We ran GGA-PBEsol on CaGaAl (P-6m2) and found that its net moment is 0.00 μB per atom.

We ran r2SCAN meta-GGA on barium disilicide (BaSi2) (P6/mmm) and found that its net moment is 0.00 μB per atom.

When Cs2MgBeCl6 (Fm-3m) is calculated with HSE06 hybrid DFT, the net moment is 0.00 μB per atom.

We ran r2SCAN meta-GGA on BaPtC3 (P6/mmm) and found that its net moment is 0.00 μB per atom.

We ran r2SCAN+rVV10 on Lu4PbC2Sb (Pmma) and found that its net moment is 0.00 μB per atom.

We ran r2SCAN meta-GGA on NaAg3S2 (Fd-3m) and found that its net moment is 0.00 μB per atom.

When ZrIrBi (F-43m) is calculated with r2SCAN+D4, the net moment is 0.00 μB per atom.

When Cs2Sn(OH)6 (R-3) is calculated with r2SCAN+rVV10, the net moment is 0.00 μB per atom.

When Na3AuN4 (P-3m1) is calculated with r2SCAN meta-GGA (remark: the magnetic order is undecided), the net moment is 0.08 μB per atom.

When CsLiMoSe4 (I-4) is calculated with r2SCAN+rVV10, the net moment is 0.00 μB per atom.

When Ca2Ti3O8 (Cmm2) is calculated with r2SCAN meta-GGA, the net moment is 0.00 μB per atom.

We ran rev-vdW-DF2 on barium metaniobate (BaNb2O6) (P-31m) and found that its net moment is 0.00 μB per atom.

When Ca2ThSn2As4 (P-3m1) is calculated with r2SCAN+rVV10, the net moment is 0.00 μB per atom.

We ran r2SCAN meta-GGA on thorium dioxide (ThO2) (Fm-3m) and found that its net moment is 0.00 μB per atom.

When Sr6Si2NH (P4/m) is calculated with r2SCAN meta-GGA, the net moment is 0.00 μB per atom.

We ran r2SCAN meta-GGA on Ca2LaPd (Pnma) and found that its net moment is 0.12 μB per atom.

When LuVN2 (P6_3/mmc) is calculated with r2SCAN meta-GGA, the net moment is 0.00 μB per atom.

We ran HSE06 hybrid DFT on CuGaGe2P4 (I-4) and found that its net moment is 0.00 μB per atom.

When BaMgSnS4 (I222) is calculated with r2SCAN+rVV10, the net moment is 0.00 μB per atom.

We ran r2SCAN meta-GGA on NaLiZnO2 (P3m1) and found that its net moment is 0.00 μB per atom.

When ZnIn2Se4 (I-4) is calculated with optB86b-vdW, the net moment is 0.00 μB per atom.

We ran r2SCAN+rVV10 on rutile-type zirconia and found that its net moment is 0.00 μB per atom.

When Tl2CuScCl6 (Fm-3m) is calculated with r2SCAN meta-GGA, the net moment is 0.00 μB per atom.

We ran r2SCAN meta-GGA on Ra2Pd2Hg (Immm) and found that its net moment is 0.00 μB per atom.

When NbBeSi (P-62m) is calculated with r2SCAN meta-GGA, the net moment is 0.00 μB per atom.

We ran GGA-PBEsol on Ti2CF2 (P-3m1) and found that its net moment is 0.00 μB per atom.

When Cs2PbSe2 (Pm) is calculated with r2SCAN meta-GGA, the net moment is 0.00 μB per atom.

When CaMgPt (Pnma) is calculated with r2SCAN meta-GGA, the net moment is 0.00 μB per atom.

We ran r2SCAN+U on Ca2NiO4 (Pbam) and found that its net moment is 0.00 μB per atom.

We ran r2SCAN meta-GGA on MgIr2Sn (Fm-3m) and found that its net moment is 0.00 μB per atom.

We ran GGA-PBEsol on Y2Mo3Sn4 (Immm) and found that its net moment is 0.00 μB per atom.

When CrSb2S4I (C2/m) is calculated with r2SCAN+rVV10, the net moment is 0.00 μB per atom.